monoclinic MoMgF6 (C2/m, No. 12) / r2SCAN+D3(BJ) / unit cell dimension a 5.008 Å / lattice constant b 8.227 Å / lattice parameter c 5.009 Å
cubic ZnCuNiTi (F-43m, No. 216), Cd_Cu center, 1/8 substitution / r2SCAN+rVV10 / substitutional energy 0.95 eV
rhombohedral Nb3TiZr3N8 (R-3m, No. 166), neutral v_N center (6-fold site), supercell of 30 atoms / r2SCAN+SOC (remark: doubtful: the cells may differ in a second way, such as a distortion that only some of them made, so their differences needn't come from the stated change) / mean density of states in a window of roughly ±0.4 eV centred on EF 0.337 states/eV per atom
monoclinic TiZr2Se3Te3 (Cm, No. 8) / r2SCAN+D3(BJ) / mean density of states in a window of roughly ±0.2 eV centred on EF 0.185 states/eV per atom
cubic BiPtSb (P213, No. 198), neutral Bi_Pt center, 24-atom supercell, elemental reference states / hybrid DFT (HSE06) (remark: doubtful: it includes the strain energy of another functional's geometry) / defect formation enthalpy ΔHf 3.01 eV
W3Mo3Cr2N8 (P3m1) / DFT (r2SCAN) / mean density of states in a window of roughly ±0.4 eV centred on EF 0.493 states/eV per atom
hexagonal AlBaBO3F2 (P63/m, No. 176), neutral v_F center, 48-atom supercell, elemental reference states / r2SCAN+D4 (remark: doubtful: it includes the strain energy of another functional's geometry) / defect formation enthalpy ΔHf 6.91 eV
(0 1 0) monoclinic BiTeS surface (C2/m, No. 12), film 6.4 angstroms in thickness / hybrid DFT (HSE06) / calculated bandgap 0.00 eV
cubic Cu3LaO4 (Pm-3n, No. 223) / MS0 / mean density of states in a window of roughly ±0.4 eV centred on EF 0.396 states/eV per atom
(0 0 1) tetragonal Pt2Ru surface (I4/mmm, No. 139), film 17.5 angstroms in thickness / optB88-vdW / mean density of states in a window of roughly ±0.2 eV centred on EF 1.365 states/eV per atom
monoclinic In2Sb4Se4Te5 (Cm, No. 8), nanosheet, number of layers: 1 / HSE06+D3(BJ) (remark: doubtful: it includes the strain energy of another functional's geometry) / ΔEf -0.15 eV atom⁻¹
TaNi4Ga (C2/m), (100) surface, 8.5 Å film / hybrid DFT (HSE06) (remark: doubtful: it includes the strain energy of another functional's geometry) / surface energy σ 1.94 J/m²
orthorhombic Sn2MoNbS8 (Pmm2, No. 25), neutral Mo_Sn center (site 1 of 2), supercell of 24 atoms / r2SCAN+rVV10 / mean outward relaxation of the nearest neighbours around the defect -0.171 Å / largest host-atom relaxation distance 0.223 Å
γ-GaSe / r2SCAN+D3(BJ) / unit cell dimension a 3.754 Å / lattice parameter c 24.06 Å [observed: a = 3.74, c = 23.86 Å (hexagonal, c = 23.86 polytype)]
HfTi3Ge2Si6 (C2), Al substituting for Ge (10-fold site), 1 in 6 / SevenNet-0 (machine-learned potential) / substitutional energy 0.00 eV
monoclinic ordered In0.625Al0.375P0.875Sb0.125 (Pm, No. 6), N_P center (site 7 of 7), 1/14 substitution / WC / calculated energy gap between occupied and unoccupied states 0.000 eV